| formula | case | functional | remark | result |
|---|---|---|---|---|
| gas-phase reaction BMe2(vinyl) → BHMe2 + C2H2 | - | CCSD(T)//PBE0-D3(BJ) | not checked against measurements | activation enthalpy at 298 K (one step) 218.5 kJ/mol |
| gas-phase reaction Ir(hfac)(C2H4)2 + H2 → IrH(C2H4)2 + Hhfac | hfac: hexafluoroacetylacetonato | r2SCAN-D4//PBE0-D3(BJ) | not checked against measurements; the saddle lies below the separated products; oxidative addition wasn't searched | activation enthalpy at 298 K (one step, from separated reactants) 93.1 kJ/mol |
| gas-phase reaction Al(CH2CHCH2)(CH3)2 → AlH(CH3)2 + CH2CCH2 | - | ωB97M-V//PBE0-D3(BJ) | this method missed its lab check on main-group barriers; a bond opens before this saddle, over an unknown barrier | activation enthalpy at 298 K (one step) 183.4 kJ/mol |
| gas-phase reaction Rh(Me-amd)3 + H2 → RhH(Me-amd)2 + HMe-amd | Me-amd: N,N'-dimethylacetamidinato | r2SCAN-D4//PBE0-D3(BJ) | not checked against measurements; oxidative addition wasn't searched | activation enthalpy at 298 K (one step, from separated reactants) 84.9 kJ/mol |